Formula; Symmetry; Functional; K_0 [GPa]
Al2As4In3P; R3m; PBEsol; 64